Relaxed structures from a DFT study of interstitial Ti in InAlP2 (P-4m2)

They can include metastable forms and reference structures, such as a clean host or a free molecule. Learned potentials proposed many of the starting structures, and made any amorphous part.

A periodic cell (Al24In24P48Ti, charge +3, atomic moments summing to 0.7 μB), relaxed in r2SCAN:
97
Lattice="0 8.0328 11.3876 8.0328 -12.0491 0 8.0328 12.0491 0" pbc="T T T"
In 12.027 -4.021 0
In 8.033 -0.003 0.003
In 12.029 0.004 0.001
In 8.032 4.014 0.005
In 12.031 4.036 -0.001
P 8.029 -10.052 1.538
P 4.048 -2.003 1.535
P 8.03 -2.018 1.54
P 12.012 -2.001 1.538
P 4.052 2.017 1.531
P 8.031 2.008 1.544
P 12.013 2.015 1.537
P 4.017 6.031 1.548
P 12.046 6.03 1.548
P 8.017 10.011 1.535
P 8.032 -6.034 1.559
P 8.03 6.029 1.564
Al 6.011 -6.004 2.837
Al 10.05 -6.005 2.838
Al 6.043 -2.016 2.849
Al 6.013 6.019 2.845
Al 10.046 6.017 2.844
Al 5.938 9.946 2.819
Al 10.121 9.946 2.814
Ti 8.039 12.066 2.834
Al 10.014 -2.017 2.851
Al 6.045 2.024 2.852
Al 10.015 2.022 2.854
Al 2.126 2.115 2.858
Al 13.937 2.113 2.867
P 6.03 -4.014 4.139
P 10.034 -4.015 4.14
P 6.03 0.003 4.124
P 10.031 0.001 4.126
P 6.038 4.02 4.141
P 10.026 4.02 4.14
P 1.999 0.009 4.166
P 14.061 0.009 4.166
P 2.014 4.053 4.159
P 14.052 4.058 4.16
P 6.021 8.015 4.155
P 10.04 8.016 4.151
In 8.032 -8.008 5.692
In 8.032 -4.015 5.687
In 8.031 0.009 5.697
In 4.046 4.028 5.692
In 8.032 4.025 5.704
In 12.02 4.029 5.689
In 3.999 8.011 5.689
In 8.031 8.018 5.694
In 12.063 8.01 5.685
In 4.127 -0.017 5.76
In 11.938 -0.02 5.758
In 8.023 12.076 5.911
P 8.032 -6.014 7.241
P 8.031 -2.009 7.231
P 4.009 2.019 7.235
P 8.032 2.011 7.243
P 12.055 2.021 7.233
P 4.026 6.018 7.242
P 8.032 6.027 7.249
P 12.036 6.019 7.24
P 4.029 10.01 7.242
P 12.033 10.011 7.238
P 8.031 9.997 7.277
P 8.031 14.132 7.296
Al 6.023 -2.002 8.509
Al 10.037 -2.001 8.51
Al 6.027 2.014 8.534
Al 10.038 2.015 8.53
Al 2.015 6.011 8.507
Al 6.027 6.025 8.542
Al 10.034 6.026 8.543
Al 14.046 6.012 8.507
Al 6.015 10.036 8.566
Al 10.045 10.037 8.566
Al 6.001 14.061 8.561
Al 10.059 14.059 8.562
P 5.994 -0.012 9.823
P 10.069 -0.01 9.821
P 2.04 4.029 9.832
P 6.029 4.013 9.829
P 10.039 4.012 9.828
P 14.027 4.032 9.834
P 2.065 8.031 9.794
P 6.03 8.028 9.841
P 10.037 8.03 9.841
P 14 8.031 9.793
P 6.031 12.052 9.836
P 10.034 12.051 9.838
In 8.033 -4.053 11.174
In 8.032 0.124 11.28
In 8.034 15.95 11.298
In 4.039 4.009 11.385
In 8.034 4.015 11.376
In 4.037 8.036 11.386
In 4.033 12.073 11.384

A periodic cell (Al24In24P48Ti, charge +2, atomic moments summing to 1.5 μB), relaxed in r2SCAN:
97
Lattice="0 8.0328 11.3876 8.0328 -12.0491 0 8.0328 12.0491 0" pbc="T T T"
In 8.055 -8.031 0
In 3.938 -4.024 0.03
In 0.01 -0.001 0
In 4.016 -0.004 0
In 8.099 8.026 0.028
Ti 10.026 -4.021 1.415
P 8.029 -10.036 1.547
P 8.08 -5.963 1.536
P 8.08 -2.081 1.535
P 12.02 -2.05 1.55
P 8.034 1.987 1.548
P 12.054 1.995 1.55
P 8.033 6.008 1.548
P 3.99 6.053 1.548
P 4.03 -2.011 1.551
P 4.025 2.005 1.55
P 12.061 6.01 1.553
P 8.03 10.041 1.55
Al 2.008 1.957 2.824
Al 6.03 1.994 2.847
Al 10.043 2.039 2.832
Al 14.057 1.999 2.847
Al 10.044 10.022 2.845
Al 6.033 -6.013 2.852
Al 6.035 -2.038 2.852
Al 6.033 6.031 2.855
Al 10.045 6.018 2.851
Al 6.03 10.02 2.858
Al 10.065 -6.177 2.972
Al 10.061 -1.863 2.97
P 10.04 -4.017 4.119
P 2.01 -0.031 4.129
P 6.044 -0.02 4.132
P 14.049 -0.013 4.138
P 6.028 4.012 4.129
P 10.046 4.021 4.145
P 14.064 4.017 4.128
P 6.049 8.025 4.148
P 10.046 8.021 4.142
P 6.014 -4.026 4.154
P 10.04 0.088 4.215
P 2.007 3.912 4.199
In 8.011 -4.007 5.69
In 4.019 -0.037 5.666
In 8.006 0.011 5.738
In 12.08 0.013 5.736
In 4.053 3.997 5.71
In 8.034 4.019 5.686
In 12.056 4.019 5.687
In 16.034 3.997 5.716
In 4.047 8.045 5.678
In 8.058 8.018 5.712
In 12.033 8.016 5.714
In 8.038 12.017 5.673
P 8.045 -6.018 7.22
P 8.034 -2.018 7.249
P 4.009 1.968 7.216
P 3.998 6.036 7.209
P 4.02 10.031 7.244
P 8.032 10.03 7.245
P 12.059 10.03 7.246
P 8.04 14.02 7.224
P 8.041 2.031 7.268
P 12.044 2.031 7.269
P 8.046 6.004 7.264
P 12.037 6.002 7.266
Al 10.043 -2.022 8.537
Al 6.003 1.951 8.5
Al 2.006 6.034 8.532
Al 6.002 6.072 8.489
Al 14.07 6.07 8.502
Al 6.029 10.027 8.546
Al 10.044 10.041 8.53
Al 6.043 14 8.508
Al 10.042 14.031 8.528
Al 6.025 -2.017 8.551
Al 10.041 2.009 8.585
Al 10.039 6.012 8.586
P 5.83 4.013 9.707
P 6.191 16.062 9.724
P 10.049 -0.013 9.834
P 2.003 4.008 9.799
P 2.014 8.028 9.835
P 6.032 8.022 9.85
P 10.046 8.033 9.833
P 6.026 12.034 9.848
P 10.046 12.037 9.834
P 6.035 -0.007 9.851
P 14.06 8.028 9.851
P 10.032 4.01 9.986
In 7.726 4.013 11.206
In 12.338 4.011 11.251
In 8.053 8.02 11.386
In 12.04 8.031 11.383
In 4.011 12.036 11.385
In 8.043 12.032 11.386
In 12.049 12.037 11.386

A periodic cell (Al12In12P24Ti, charge +2, atomic moments summing to 1.4 μB), relaxed in r2SCAN:
49
Lattice="-4.0164 -8.0328 -5.6938 4.0164 -8.0328 5.6938 -8.0328 4.0164 5.6938" pbc="T T T"
Al -2.042 -6.057 -2.844
Al -6.059 -6.034 -2.836
Al -1.995 -10.061 -2.72
P -5.984 -8.057 -1.576
P -6.022 -4.024 -1.561
P -2.069 -4.034 -1.586
P -2.045 -12.079 -1.526
P -2.025 -8.038 -1.527
In -0.027 -12.04 0.011
In -4.016 -8.058 0.037
In -0.005 -8.067 0.006
In -0.128 -4.189 -0.043
In -4.035 -4.034 0.013
In -7.955 -3.893 -0.003
P -4.022 -6.037 1.546
P -4.001 -2.014 1.541
P 0.027 -2.023 1.486
P -0.033 -14.038 1.571
P -4.029 -10.071 1.567
P -0.025 -10.051 1.556
P -0.033 -6.072 1.57
P -8.085 -6.046 1.557
P -8.052 -1.972 1.583
Al -6.028 -10.025 2.832
Al 1.98 -10.05 2.835
Al -5.998 -6.038 2.846
Al 1.975 -6.018 2.841
Al -6.009 -2.051 2.814
Al -2.022 -10.042 2.85
Al -2.038 -6.052 2.865
Al -2.025 -2.047 2.864
P -2.047 -8.052 4.148
P -6.07 -8.041 4.138
P 1.932 -8.036 4.106
P -6.049 -4.03 4.127
P -2.019 -4.041 4.138
P -6.058 -12.063 4.163
P -6.042 -0.02 4.153
In -4.051 -8.022 5.682
In -0.048 -8.041 5.689
In 3.863 -7.906 5.668
In -4.034 -4.048 5.675
In -0.036 -4.037 5.713
In -3.918 -0.151 5.673
Ti -6.025 1.99 5.701
P -4.052 -6.034 7.246
P -0.014 -6.046 7.251
P -4.034 -2.065 7.271
Al -2.031 -6.033 8.467

A periodic cell (Al12In12P24Ti, charge -1, atomic moments summing to 2.5 μB), relaxed in r2SCAN:
49
Lattice="-4.0164 -8.0328 -5.6938 4.0164 -8.0328 5.6938 -8.0328 4.0164 5.6938" pbc="T T T"
Al -5.996 -6.04 -2.871
P -1.997 -12.048 -1.566
P -5.991 -8.05 -1.583
P -5.998 -4.032 -1.583
P -2.011 -4.044 -1.575
P -2.144 -8.064 -1.543
In -8.028 -4.02 -0.082
In -3.99 -12.043 -0.008
In -0.006 -8.023 0.025
In -4.007 -4.019 -0.007
In -4.052 -8.021 0.072
P 0.014 -14.061 1.515
P 0.015 -10.046 1.547
P -8.023 -6.115 1.482
P -3.99 -2.008 1.534
P 0.01 -2.037 1.512
P -8.013 -1.925 1.459
P -4.014 -10.055 1.576
P -4.008 -5.999 1.572
P 0.014 -6.01 1.554
Al -1.987 -10.046 2.839
Al -10.047 -6.039 2.814
Al -6.021 -6.002 2.84
Al -1.989 -6.004 2.84
Al -10.039 -2.025 2.817
Al -6.001 -2.02 2.811
Al -1.981 -2.024 2.821
Al -6.023 -10.036 2.854
Ti -8.043 -3.996 2.858
P -6.035 -12.063 4.098
P -6.034 -8.013 4.11
P -1.973 -8.023 4.11
P 2.028 -8.042 4.116
P -1.995 -4.01 4.149
P -6.034 -0.023 4.095
P -5.887 -4.008 4.172
In -4.008 -7.985 5.612
In -4.016 -0.042 5.602
In -8.025 -8.023 5.676
In 0.026 -8.04 5.68
In -8.028 -0.024 5.652
In -8.012 4 5.687
In -3.961 -4.007 5.768
P -4.002 -6.049 7.249
P 0.016 -6.031 7.233
P -4.003 -1.973 7.254
Al -6.014 -6.048 8.537
Al -1.993 -6.047 8.523
Al -6.014 -2.004 8.538

A periodic cell (Al12In12P24Ti, charge +1, atomic moments summing to 1.9 μB), relaxed in r2SCAN:
49
Lattice="-4.0164 -8.0328 -5.6938 4.0164 -8.0328 5.6938 -8.0328 4.0164 5.6938" pbc="T T T"
Al -6.025 -6.023 -2.751
P -2.003 -12.06 -1.512
P -6.025 -8.038 -1.523
P -2.013 -8.039 -1.532
P -6.013 -4.006 -1.518
P -2.003 -4.036 -1.539
Ti -1.983 -14.069 0.029
In -8.036 -8.044 0.025
In -4.013 -8.005 0.021
In -0.002 -8.005 0.013
In -8.01 -4.031 0.037
In -3.998 -4.012 0.019
P -0.005 -14.025 1.575
P -4.024 -9.999 1.584
P -0.002 -9.991 1.59
P -8.026 -6.042 1.581
P -4.011 -6.008 1.565
P 0.004 -6.017 1.576
P -8.027 -2.016 1.566
P -4.024 -2.01 1.572
P 0.011 -2.032 1.587
Al -2.016 -1.981 2.849
Al -2.016 -10.051 2.869
Al -6.034 -10.042 2.868
Al -10.026 -6.017 2.866
Al -6.012 -6.013 2.857
Al -2.005 -6.016 2.851
Al -10.014 -2.025 2.87
Al -6.029 -2.018 2.871
P -5.97 -12.065 4.129
P 2.03 -8.098 4.128
P -5.984 -8.026 4.138
P -2.023 -8.028 4.133
P -2.05 -4 4.125
P -6.036 -4.021 4.158
P -6.017 -0.011 4.154
In -0.051 -8.122 5.663
In -4 -8.048 5.718
In -7.903 -7.907 5.719
In -4.037 -4.022 5.709
In -0.127 -3.911 5.715
In -8.022 -0.01 5.702
In -7.941 3.909 5.668
P -4.012 -6.034 7.247
P 0.016 -5.988 7.266
P -4.011 -2.02 7.265
Al -6.011 -6.076 8.537
Al -6.016 -2.033 8.526
Al -2.02 -6.051 8.551

A periodic cell (Al12In12P24Ti, charge +3, atomic moments summing to 0.7 μB), relaxed in r2SCAN with forces of up to 0.16 eV/Å left:
49
Lattice="-4.0164 -8.0328 -5.6938 4.0164 -8.0328 5.6938 -8.0328 4.0164 5.6938" pbc="T T T"
In -4.016 -8.03 -5.692
Al -6.003 -6.058 -2.881
Al -2.047 -6.045 -2.861
Al -2.037 -10.053 -2.842
P -2.036 -12.052 -1.567
P -6.04 -8.034 -1.573
P -1.997 -8.031 -1.586
P -1.938 -4.035 -1.605
P -6.005 -3.978 -1.524
In -0.037 -12.034 -0.034
In -4.007 -8.058 -0.044
In -0.015 -8.029 -0.007
In -8.154 -4.202 -0.033
In -3.857 -4.201 -0.024
Ti -6.014 -2.013 -0.002
P 0.002 -14.032 1.521
P -4.023 -10.035 1.537
P 0.016 -10.042 1.524
P -7.966 -2.021 1.47
P -4.07 -2.015 1.479
P -0.002 -2.009 1.521
P -8.053 -6.071 1.574
P -4.015 -6.091 1.579
P -0.004 -6.045 1.556
Al -1.994 -10.034 2.724
Al -6.026 -10.036 2.818
Al 1.983 -10.031 2.848
Al -6.042 -6.01 2.839
Al -1.993 -5.985 2.823
Al -1.949 -2.011 2.853
Al -6.028 -2.019 2.975
P -6.058 -12.047 4.103
P -6.07 -8.03 4.099
P 2.039 -8.017 4.113
P -2.044 -4.011 4.133
P -2.006 -8.075 4.175
P -6.028 -4.037 4.156
P -6.01 0.002 4.158
In -4.153 -7.864 5.668
In 0.135 -7.854 5.688
In -4.024 -3.996 5.709
In -0.011 -3.987 5.664
In -8.007 -0.02 5.717
In -4 -0.027 5.704
P -4.019 -2.009 7.247
P -4.03 -5.986 7.279
P -0.006 -5.957 7.282
Al -6.023 -1.99 8.523
Al -2.025 -6.045 8.551

A periodic cell (Al12In12P24Ti, charge +1, atomic moments summing to 2.1 μB), relaxed in r2SCAN:
49
Lattice="-4.0164 -8.0328 -5.6938 4.0164 -8.0328 5.6938 -8.0328 4.0164 5.6938" pbc="T T T"
Al -6.001 -6.08 -2.88
Al -2.004 -10.167 -2.728
Al -2.001 -5.898 -2.73
P -5.869 -4.02 -1.663
P -2.015 -8.033 -1.557
P -2.014 -12.138 -1.497
P -6.033 -8.035 -1.539
P -1.978 -3.92 -1.507
In -7.799 -4.016 -0.165
In -8.045 -8.02 0.007
In -4.032 -8.033 0.003
In -3.975 -4.001 0.049
Ti -10.043 -4.017 1.421
P -4.034 -10.047 1.545
P -0.012 -10.041 1.502
P -4.033 -6.027 1.55
P -0.032 -6.02 1.528
P 0.047 -14.106 1.557
P -8.071 -5.986 1.555
P -8.068 -2.038 1.555
P -4.02 -1.993 1.568
P 0.035 -1.958 1.572
Al -2.007 -10.005 2.798
Al -6.045 -6.007 2.84
Al -2.028 -6.015 2.846
Al -6.04 -2.015 2.844
Al -6.03 -10.043 2.864
Al -1.999 -1.991 2.85
P 1.842 -8.033 4.047
P -6.039 -8.024 4.119
P -2.051 -8.029 4.13
P -6.015 -4.01 4.126
P -2.015 -4.006 4.123
P -6.027 -0.006 4.141
P -6.019 -12.049 4.192
In 3.789 -8.034 5.518
In -8.002 -8.067 5.701
In -4.051 -8.042 5.691
In -0.084 -8.024 5.722
In -8.011 -4.005 5.664
In -4.013 -4.009 5.683
In -0.041 -4.027 5.706
In -7.988 0.035 5.724
P -4.001 -6.023 7.238
P -4.014 -2.004 7.244
P -0.007 -6.018 7.265
Al -6.039 -6.022 8.468
Al -6.049 -2.002 8.479
Al -2.01 -6.025 8.569

A periodic cell (Al12In12P24Ti, charge +3, net moment 1 μB), relaxed in HSE06 with forces of up to 0.11 eV/Å left:
49
Lattice="-4.0164 -8.0328 -5.6938 4.0164 -8.0328 5.6938 -8.0328 4.0164 5.6938" pbc="T T T"
Ti -4.015 -8.032 -2.855
Al -6.119 -5.935 -2.85
P -2.039 -12.089 -1.553
P -6.036 -8.034 -1.536
P -1.993 -8.037 -1.534
P -6.021 -3.998 -1.533
P -2.024 -3.982 -1.545
In -8.022 -4 0.014
In -4.022 -4.02 0.003
In -4.018 -8.031 0.207
P 0.007 -14.046 1.528
P -7.993 -6.006 1.547
P -8 -1.996 1.537
P -4.041 -2.012 1.53
P -0.003 -2.023 1.526
P -4.015 -10.092 1.577
P -0.02 -10.069 1.559
P -4.022 -5.976 1.59
P -0.019 -5.992 1.559
Al -6.026 -10.041 2.85
Al -9.952 -6.113 2.845
Al -2.101 -2.105 2.839
Al -9.943 -1.916 2.837
Al -2.013 -10.035 2.872
Al -6.02 -6.031 2.889
Al -2.014 -6.03 2.872
Al -6.018 -2.015 2.855
P -5.966 -12.053 4.118
P -5.992 -8.052 4.149
P -2 -8.033 4.14
P 1.943 -8.038 4.095
P -6.039 -4.014 4.147
P -5.977 0.015 4.118
P -2.023 -4.036 4.16
In -8.026 -7.938 5.596
In -8.005 -0.095 5.591
In -3.988 -8.019 5.693
In -0.015 -8.039 5.692
In -4.032 -4.036 5.697
In -0.02 -4.016 5.686
In -7.934 -4.014 5.784
In -4.097 -0.015 5.784
P -4.012 -6.029 7.235
P -0.018 -6.026 7.21
P -4.003 -2.04 7.243
Al -6.012 -6.027 8.503
Al -2.007 -6.018 8.511
Al -6.019 -2.016 8.508
In -4.025 -4.019 11.165

A periodic cell (Al12In12P24Ti, charge +2, net moment 2 μB), relaxed in HSE06:
49
Lattice="-4.0164 -8.0328 -5.6938 4.0164 -8.0328 5.6938 -8.0328 4.0164 5.6938" pbc="T T T"
Ti -3.993 -8.022 -2.896
Al -6.055 -5.917 -2.908
P -2.009 -12.07 -1.586
P -6.007 -3.987 -1.561
P -2.017 -3.982 -1.591
P -5.997 -8.031 -1.542
P -1.969 -8.045 -1.547
In -3.998 -12.038 -0.029
In -8.018 -3.985 -0.027
In -4.002 -4.014 -0.033
In -3.978 -8.036 0.15
P 0.014 -13.955 1.476
P 0.007 -10.033 1.5
P -7.98 -5.991 1.508
P -3.983 -5.977 1.547
P 0.016 -5.947 1.515
P -7.998 -1.991 1.512
P -4.014 -2.001 1.496
P 0.003 -2.027 1.493
P -3.989 -10.081 1.557
Al -6.009 -10.029 2.817
Al -1.977 -10.025 2.834
Al -9.941 -6.093 2.811
Al -5.99 -6.01 2.832
Al -1.977 -6.02 2.833
Al -2.066 -2.101 2.809
Al -5.999 -2.007 2.811
Al -9.983 -1.915 2.775
P -5.973 -12.042 4.091
P -5.959 -8.023 4.097
P -1.975 -8.023 4.114
P 1.986 -8.023 4.07
P -6.008 -4.001 4.109
P -1.99 -4.033 4.139
P -5.963 0.016 4.078
In -7.99 -7.931 5.557
In -7.997 -0.026 5.552
In -3.971 -8.014 5.663
In 0.022 -8.025 5.659
In -7.936 -3.963 5.722
In -4.005 -4.018 5.665
In -4.053 0.011 5.714
P -3.997 -6.015 7.202
P 0.008 -6.019 7.192
P -3.986 -2.013 7.201
Al -6.003 -6.013 8.475
Al -1.994 -6.009 8.485
Al -5.997 -2 8.481
In -4.007 -3.945 11.202

A periodic cell (Al12In12P24Ti, charge +1, net moment 3 μB), relaxed in HSE06:
49
Lattice="-4.0164 -8.0328 -5.6938 4.0164 -8.0328 5.6938 -8.0328 4.0164 5.6938" pbc="T T T"
Al -6.031 -6.023 -2.819
P -1.851 -4.026 -1.668
P -2.015 -12.041 -1.565
P -6.024 -8.043 -1.559
P -2.024 -8.037 -1.535
P -6.018 -4.019 -1.492
In -8.259 -4.026 -0.18
In -3.781 -4.025 -0.166
In -0.042 -12.057 0.02
In -7.982 -7.998 0.027
In -4.036 -8.022 0.009
In -0.02 -8.033 -0.002
In 0.032 -4.007 0.046
Ti -6.027 -4.019 1.419
P -4.014 -10.042 1.542
P -0.019 -10.04 1.545
P -4.057 -5.988 1.547
P -0.018 -6.032 1.547
P -7.983 -2.067 1.547
P -4.056 -2.05 1.546
P -0.011 -14.058 1.565
P -7.996 -5.975 1.565
P -0.009 -1.996 1.563
Al -6.049 -10.034 2.784
Al -10.033 -6.007 2.848
Al -2.032 -6.011 2.839
Al 1.99 -6.019 2.843
Al -10.016 -2.07 2.807
Al -2.03 -2.023 2.842
Al -2.017 -10.047 2.866
Al -6.023 -6.159 2.962
Al -6.016 -1.883 2.962
P -6.197 -12.052 4.045
P -2.019 -8.028 4.126
P 1.965 -8.031 4.133
P -6.038 -4.024 4.133
P -2.001 -4.017 4.134
P -6.035 -8.126 4.209
P -5.999 0.09 4.201
In -3.986 -8.074 5.703
In -0.035 -8.052 5.694
In 3.928 -8.028 5.718
In -4.004 -4.008 5.659
In 0.003 -4.017 5.686
P -4.028 -6.027 7.189
P 0.011 -6.031 7.23
P -4.047 -2.005 7.211
Al -6.022 -5.991 8.492
Al -2.022 -6.032 8.472

A periodic cell (Al12In12P24Ti, net moment 4 μB), relaxed in HSE06:
49
Lattice="-4.0164 -8.0328 -5.6938 4.0164 -8.0328 5.6938 -8.0328 4.0164 5.6938" pbc="T T T"
Al -6.026 -6.05 -2.874
P -2.064 -12.024 -1.576
P -6.009 -8.041 -1.558
P -2.01 -8.021 -1.554
P -5.986 -4.039 -1.582
P -1.998 -4.011 -1.549
In -0.108 -11.959 -0.012
In -8.012 -8.032 -0.001
In -4.012 -8.034 0.004
In -0.005 -8.012 -0.006
In -7.937 -4.091 0.008
In -3.999 -4.032 -0.001
P 0.008 -14.044 1.539
P -0.003 -6.014 1.546
P -3.995 -2.017 1.533
P 0 -2.011 1.541
P -4.04 -10.039 1.556
P -0.034 -10.006 1.56
P -8.005 -6.051 1.58
P -4.011 -6.032 1.556
P -7.972 -2.006 1.567
Al -6.054 -10.06 2.842
Al 1.988 -10.058 2.834
Al -10.042 -5.992 2.829
Al -2.004 -6.015 2.848
Al 2.004 -6.012 2.842
Al -5.983 -2.024 2.847
Al -2.002 -2.015 2.842
Al -2.044 -10.039 2.859
Al -5.996 -6.025 2.881
Al -10.014 -1.991 2.861
P -6.014 -12.093 4.13
P -2.012 -8.023 4.139
P 1.955 -8.035 4.109
P -2.018 -4.013 4.149
P -6.037 -8.039 4.157
P -6.02 -4.017 4.159
P -6.007 -0.026 4.155
In 3.936 -8.106 5.634
Ti -6.016 -10.052 5.714
In -0.014 -8.037 5.697
In -3.944 -7.945 5.747
In -4.016 -4.006 5.703
In -0.026 -4.013 5.708
In -8.021 -0.001 5.687
P -0.008 -6.032 7.236
P -4.03 -2.001 7.239
P -4.008 -5.981 7.287
Al -1.986 -6.055 8.57

A periodic cell (Al12In12P24Ti, charge -1, net moment 5 μB), relaxed in HSE06:
49
Lattice="-4.0164 -8.0328 -5.6938 4.0164 -8.0328 5.6938 -8.0328 4.0164 5.6938" pbc="T T T"
Al -6.039 -6.032 -2.87
Al -2 -6.025 -2.834
P -2.032 -12.035 -1.565
P -6.012 -4.028 -1.559
P -6.022 -8.032 -1.55
P -2.007 -8.032 -1.543
P -1.998 -4.018 -1.548
In -0.052 -12.013 0
In -8.023 -8.03 0.007
In -4.016 -8.027 0.003
In -7.987 -4.055 0.006
In -4.004 -4.021 -0.008
In -0.049 -0.041 -0.016
P -4.023 -10.039 1.544
P -3.992 -2.008 1.535
P 0.007 -2.018 1.549
P -0.028 -14.068 1.603
P -0.024 -10.03 1.557
P -8.01 -6.034 1.564
P -4.014 -6.019 1.551
P 0.006 -6.026 1.552
P -7.992 -2.002 1.598
Al -6.032 -10.044 2.833
Al -10.032 -6.003 2.835
Al -2.005 -6.019 2.847
Al -5.997 -2.006 2.835
Al -1.997 -2.006 2.845
Al -2.034 -10.043 2.859
Al -6.009 -6.013 2.881
P -6.019 -12.08 4.091
P 1.987 -8.05 4.118
P -6.024 -8.011 4.095
P -2.004 -8.027 4.141
P -2.009 -4.013 4.149
P -6.017 -3.999 4.152
P -6.014 -0.02 4.157
Ti -6.038 -10.037 5.699
In -3.984 -7.976 5.705
In 0.002 -8.031 5.689
In -8.03 -4.015 5.693
In -4.015 -4.012 5.701
In -0.005 -4.02 5.705
In -8.025 -0.007 5.693
P -0.026 -6.034 7.241
P -4.024 -2.005 7.236
P -4.012 -6.003 7.259
Al -6.035 -6.049 8.522
Al -6.015 -2.007 8.548
Al -2.012 -6.044 8.572

A periodic cell (Al12In12P24Ti, charge -2, net moment 4 μB), relaxed in HSE06:
49
Lattice="-4.0164 -8.0328 -5.6938 4.0164 -8.0328 5.6938 -8.0328 4.0164 5.6938" pbc="T T T"
Al -6.034 -6.033 -2.869
P -2.033 -12.035 -1.566
P -6.013 -4.026 -1.557
P -1.997 -4.016 -1.55
P -6.022 -8.034 -1.55
P -2.007 -8.034 -1.546
In -4.018 -12.056 0.016
In -0.05 -12.018 0
In -8.025 -8.029 0.006
In -4.015 -8.025 0.004
In -7.992 -4.051 0.006
In -4.003 -4.02 -0.009
In -0.047 -0.033 -0.015
P -4.023 -10.038 1.545
P -3.992 -2.009 1.537
P 0.006 -2.017 1.546
P -0.022 -14.067 1.618
P -0.027 -10.03 1.556
P -8.01 -6.034 1.561
P -4.011 -6.018 1.554
P 0.009 -6.026 1.553
P -7.993 -2.002 1.604
Al -6.031 -10.046 2.835
Al -10.032 -6.004 2.832
Al -2.003 -6.02 2.85
Al -6.002 -2.006 2.833
Al -1.996 -2.006 2.844
Al -2.035 -10.043 2.86
Al -6.009 -6.019 2.882
Al -10.031 -2.008 2.858
P -6.02 -12.077 4.084
P 1.986 -8.051 4.12
P -6.026 -8.014 4.083
P -2.005 -8.027 4.145
P -6.017 -4.001 4.147
P -2.007 -4.013 4.15
P -6.015 -0.018 4.153
Ti -6.04 -10.036 5.697
In -3.992 -7.979 5.705
In 0.003 -8.03 5.693
In -8.028 -4.015 5.689
In -4.017 -4.015 5.699
In -8.023 -0.007 5.69
P -0.025 -6.035 7.249
P -4.023 -2.006 7.234
P -4.015 -6.004 7.258
Al -6.037 -6.047 8.519
Al -6.012 -2.008 8.549
Al -2.015 -6.038 8.574

A periodic cell (Al12In12P24Ti, charge -1, net moment 3 μB), relaxed in HSE06:
49
Lattice="-4.0164 -8.0328 -5.6938 4.0164 -8.0328 5.6938 -8.0328 4.0164 5.6938" pbc="T T T"
Al -6.012 -6.046 -2.879
P -2.076 -12.026 -1.579
P -6.003 -8.039 -1.562
P -2.006 -8.028 -1.554
P -5.988 -4.037 -1.577
P -1.99 -4.012 -1.55
In -0.114 -11.959 -0.025
In -8.008 -8.029 -0.004
In -4.009 -8.036 0.006
In -7.945 -4.083 0.013
In -3.995 -4.031 -0.005
P -0.004 -6.017 1.54
P -3.991 -2.018 1.534
P 0.003 -2.007 1.538
P 0.027 -14.04 1.554
P -4.047 -10.037 1.566
P -0.039 -10.012 1.562
P -8 -6.052 1.578
P -4.006 -6.03 1.556
P -7.966 -2.009 1.576
Al 1.986 -10.059 2.831
Al -10.038 -5.995 2.824
Al 1.999 -6.013 2.839
Al -5.986 -2.02 2.843
Al -1.997 -2.012 2.839
Al -6.066 -10.059 2.855
Al -2.048 -10.039 2.863
Al -5.99 -6.029 2.884
Al -2.002 -6.017 2.852
Al -10.003 -1.997 2.864
P -6.016 -12.094 4.122
P -6.05 -8.031 4.15
P -2.015 -8.023 4.147
P 1.95 -8.036 4.107
P -2.018 -4.012 4.149
P -6.017 -4.016 4.153
P -6.003 -0.023 4.152
In 3.937 -8.101 5.624
Ti -6.03 -10.053 5.715
In -3.961 -7.953 5.746
In -0.014 -8.035 5.702
In -8.032 -4.004 5.686
In -4.019 -4.011 5.703
In -0.03 -4.013 5.719
In -8.014 0.003 5.684
P -0.005 -6.032 7.244
P -4.034 -2.001 7.235
P -4.011 -5.984 7.286
Al -1.988 -6.05 8.572

A periodic cell (Al12In12P24Ti, charge +4), relaxed in DD-RSH-CAM:
49
Lattice="-4.0164 -8.0328 -5.6938 4.0164 -8.0328 5.6938 -8.0328 4.0164 5.6938" pbc="T T T"
Al -6.146 -5.908 -2.851
Ti -4.013 -8.036 -2.85
P -5.983 -8.04 -1.573
P -2.04 -8.033 -1.57
P -2.042 -12.099 -1.548
P -6.02 -3.992 -1.529
P -2.03 -3.969 -1.547
In -8.029 -3.991 0.01
In -4.025 -4.022 0.007
In -4.016 -8.033 0.24
P -7.978 -5.998 1.542
P -7.995 -1.992 1.538
P -4.048 -2.007 1.53
P 0 -14.098 1.569
P -4.018 -10.103 1.587
P -0.026 -10.088 1.575
P -4.024 -5.967 1.601
P -0.021 -5.977 1.57
P 0.007 -1.974 1.564
Al -6.03 -10.038 2.847
Al -9.92 -6.141 2.843
Al -2.126 -2.131 2.84
Al -9.92 -1.892 2.838
Al -2.022 -10.032 2.878
Al -6.018 -6.04 2.894
Al -2.019 -6.038 2.876
Al -6.019 -2.015 2.857
P -5.96 -12.048 4.105
P -5.984 -8.059 4.146
P -2.002 -8.035 4.137
P 1.935 -8.034 4.087
P -6.058 -4.017 4.133
P -5.958 0.024 4.104
P -2.023 -4.047 4.158
In -8.016 -7.927 5.581
In -7.997 -0.109 5.568
In -3.986 -8.011 5.694
In -0.018 -8.037 5.687
In -4.043 -4.041 5.688
In -0.025 -4.016 5.69
In -7.915 -4.019 5.809
In -4.109 -0.018 5.796
P -4.013 -6.025 7.236
P -0.028 -6.031 7.212
P -3.997 -2.05 7.238
Al -6.004 -6.018 8.499
Al -2.015 -6.008 8.507
Al -6.008 -2.018 8.503
In -4.023 -4.017 11.136
